First-principles data

Al / TPSS / N(E_F) 0.411 states/eV per atom / average electron speed at the Fermi level 14.14 10⁵ m/s / G_Hill 34.62 GPa / modulus of elasticity (Hill average) 91.70 GPa / C11 125.4 GPa / C12 67.79 GPa [experiment: shear modulus = 26 GPa (bulk), Young's modulus = 70 GPa (bulk), C11 = 108 GPa (fcc), C12 = 61 GPa (single crystal, 300 K)]